{"compound": "Al1 O4 Sc1 Zn1", "space_group": "#160", "method": "TASK", "remark": "doubtful", "hole effective mass mh* harmonically averaged over directions [mₑ]": 1.974}
{"compound": "Fe4 Ir1", "space_group": "#87", "system": "uniaxially strained by +3% along [110]", "method": "r2SCAN meta-GGA", "lowest ω_opt(Γ) (< 0 if imaginary) [1/cm]": 159.7}
{"compound": "Ag1 In1 Y2", "space_group": "#123", "method": "r2SCAN meta-GGA", "formation energy from the elements [eV/atom]": -0.50}
{"compound": "As1 Bi1 Cd1", "space_group": "#156", "method": "rev-vdW-DF2", "density of electronic states g(E) within roughly 0.4 eV on either side of the Fermi level [states/eV per atom]": 0.410}